r²SCAN predicts that a (110)-oriented surface of AlAg₂Pd₂ (I4/mmm) (4.1 Å film) (remark: doubtful) has a N(E) within ~0.2 eV of EF of 0.379 states/eV per atom.